Computed values

According to HSE06, with r²SCAN's spin-orbit correction, In₇Sb₃Te₆ in C2 (wavelength: 850, thickness: 800, diameter: 10, bias: 2.8, gap: HSE06, bands: hse06) has a calculated photodiode band gap of 0.83 eV.

According to HSE06, Cs₅AgSi₃Te₉ in P2₁3 has a calculated direct band gap of 2.19 eV.